K6OS2 (P-3m1)
functional: mBJ
CBM effective mass: 0.48 m₀

B$_{2}$AsP (P-4m2), (1+1) SL
functional: r²SCAN
remark: doubtful
CBM effective mass: 0.39 m₀

ordered MgSe$_{0.5}$S$_{0.5}$ (Pca2$_{1}$), (2+2) SL
functional: HSE
CBM effective mass: 0.23 m₀

Ba$_{3}$STe$_{2}$ (P-3m1)
functional: WC
CBM effective mass: 0.31 m₀

NiPtO4 (P-3m1), 3 + 3 superlattice
functional: r²SCAN+rVV10
CBM effective mass: 1.23 m₀

NaAgCdS$_{2}$ (P3m1)
functional: r²SCAN
CBM effective mass: 0.15 m₀

LiLuPdGe (F-43m)
functional: GGA-PBEsol
CBM effective mass: 0.33 m₀

Ag$_{2}$ScInS$_{4}$ (P222$_{1}$), (2+2) SL
functional: HLE17
CBM effective mass: 0.53 m₀

ordered InSeTe$_{0.5}$S$_{0.5}$ (Cm), (1+1) SL
functional: r²SCAN
CBM effective mass: 0.49 m₀

ordered Mg$_{0.5}$Zn$_{0.5}$S (P3m1), (3+3) SL
functional: HSE
CBM effective mass: 0.23 m₀

ordered GaTe$_{0.25}$Se$_{0.25}$S$_{0.5}$ (P3m1), (3+3) SL
functional: GLLB-SC
CBM effective mass: 0.24 m₀

Yb$_{4}$Bi$_{2}$O (I4/mmm)
functional: GGA-PBEsol
CBM effective mass: 0.11 m₀

ordered Cs$_{0.5}$K$_{0.5}$BaSb (P-6m2), (2+2) SL
functional: GGA-PBEsol
CBM effective mass: 0.26 m₀

Zn$_{2}$HfSnO$_{6}$ (R3), (2+2) SL
functional: MS-B86bl
CBM effective mass: 0.29 m₀

In2SeS (P2/m), 1 + 1 superlattice
functional: PBEsol+D3
remark: doubtful: it relaxed to a cell whose proportions differ from the given one's by over 8%
CBM effective mass: 0.27 m₀

Mg$_{2}$Cd$_{4}$S$_{4}$TeSe (Cm)
functional: r²SCAN
CBM effective mass: 0.17 m₀

stannite Cu$_{2}$CdGeS$_{4}$
functional: HLE17
CBM effective mass: 0.22 m₀

K$_{2}$ScInO$_{4}$ (P-6m2), (2+2) SL
functional: r²SCAN
CBM effective mass: 0.51 m₀

ordered Mg$_{0.75}$Zn$_{0.25}$Se$_{0.25}$S$_{0.25}$Te$_{0.5}$ (Pm), (2+2) SL
functional: DFT-LDA
CBM effective mass: 0.17 m₀

CsRb$_{2}$Au$_{3}$As$_{2}$ (R-3m)
functional: GGA-PBEsol
CBM effective mass: 0.27 m₀

CsRbAg2Cd2Se4 (P-4m2), 1 + 1 superlattice
functional: MS-PBEl
CBM effective mass: 0.20 m₀

Mg2SnGeO6 (C2/m), 1 + 1 superlattice
functional: GGA-PBEsol
CBM effective mass: 0.26 m₀

CaBiSbO$_{4}$ (C2/m), (2+2) SL
functional: AM05
CBM effective mass: 0.63 m₀

Pb$_{3}$SeSI$_{2}$ (P2/m), (2+2) SL
functional: GGA-PBEsol
CBM effective mass: 0.30 m₀